Simulation summary

formula; space group; theory; V/N [Å^3/atom]
Sn2SSe; Pmn21, orthorhombic; LDA; 24.3